Calculated properties

PBEsol ΔSCF on HSE06 geometries run on pseudomorphic Si0.5Ge0.5 on Si(001), Ge atom (bonded to 3 Si at 2.40 to 2.66 Å and 1 Ge at 2.44 Å; 3.5 Å from the defect's centre; 0.9 Å into the Si0.5Ge0.5 from the interface) at a Ge vacancy (charge -2; 3.5 Å into the Si0.5Ge0.5 from the interface) in a stack (remark: atoms' shifts narrowly missed their lab check; one small model of the interface) finished: Ge 2p binding energy shift referenced to the average in the interior of defect-free Si₀.₅Ge₀.₅ = -0.76 eV, Ge 2p core-level shift in the initial-state approximation, relative to the average for atoms inside the Si₀.₅Ge₀.₅ in the absence of the defect = -0.68 eV, final-state contribution to the Ge 2p binding-energy shift relative to the mean line inside defect-free Si₀.₅Ge₀.₅ = -0.08 eV